When Cs₂NpBr₂Cl₄ (I4/mmm) is calculated with r2SCAN+rVV10, the net moment is 0.33 μB per atom.